LAK on r²SCAN geometries gives an O atom (bonded to 2 In, 1 Ga and 1 Zn; 2.83 Å from the defect) at interstitial H (charge +1; as a hydroxyl; nearest metals Zn at 2.5 Å, In at 2.6 Å, Ga at 2.6 Å, Zn at 2.6 Å and Zn at 2.8 Å) in reduced-density amorphous InGaZnO₄ (ρ = 4.75 g cm⁻³) (remark: such values missed their lab check; a learned potential made the glass; includes a lasting rearrangement of the glass) an oxygen-17 quadrupolar coupling C_Q of 3.05 MHz.
r²SCAN predicts that rhombohedral LiTaO₃ in No. 161 (LiNbO₃-type phase, under pure shear stress on (0001) along [21̄1̄0]) has a d(Ta–O) of the most stretched bond at shear strain γ = 14% of 2.427 Å, a d(Ta–O) of the most stretched bond at shear strain γ = 15.8% of 2.511 Å and a d(Ta–O) of the most stretched bond at shear strain γ = 17.5% of 2.606 Å.
RPBE//r²SCAN+rVV10 predicts that the etch step *Hf + *OH + HF(g) → *Hf-F + H2O(g) (HF turning OH into H2O) on aminated monoclinic-phase HfO₂(001) whose surface holds 3.8 bridging NH₂ and 3.8 bridging OH per nm² (periodic surface cell, 1.06 nm² in area) (remark: not checked against measurements; other bonds change too; the surface is metastable, as it has a lower form) has an energy barrier of the back reaction from the adsorbed products of 0.26 eV and a maximum energy climb along the path through desorption, from any state to a later one of 0.24 eV.
ωB97M-V//ωB97X-D3(BJ) gives the gas-phase dissociation MoCl(NCMe)2⁻ (rearranged) → Mo(NCMe)2⁻ + Cl (NCMe: acetonitrile) (remark: not checked against measurements; spin-contaminated) a fragmentation energy at 0 K of 5.89 eV.